Crystal	Symmetry	Case	Theory	Remark	E_f [eV]
PtSe2	-	neutral Pt vacancy in a sheet, 36-atom cell, Se-rich	GGA-PBEsol	-	2.2
gallium aluminum arsenide (GaAl2As3)	Imm2	neutral vacancy on the Al sublattice, 30-atom cell, μi = μi(pure element)	PBE+D3(BJ)	doubtful: it includes the strain energy of another functional's geometry	3.9
Sc-Al compound ScAl	R-3m	neutral antisite Sc on the Al sublattice, biaxially strained by +4.5% in the (111) plane, supercell of 32 atoms, scandium-rich	r²SCAN	-	-0.3
ordered W0.8Mo0.2C	Cm	neutral vacancy on the C sublattice (site 5 of 5), 30-atom cell, μi = μi(pure element)	LAK	doubtful: it includes the strain energy of another functional's geometry	2.6